Calculations on In₃P₂Sb (Pmm2) with DFT (r2SCAN) yield a mass per unit volume of 5.104 g/cm³, a mean distance to the closest neighbouring atom of 2.611 Å, an a-axis length of 4.326 Å, a b lattice parameter of 13.00 Å, a c lattice constant of 6.109 Å and a mean Sb–neighbor distance (4 nearest neighbors) of 2.779 Å.